Simulation summary

B2 OsTi, neutral missing titanium atom, 32-atom cell
functional: PBEsol
mean outward relaxation of the nearest neighbours around the defect: 0.011 Å
largest atomic shift in the host crystal: 0.068 Å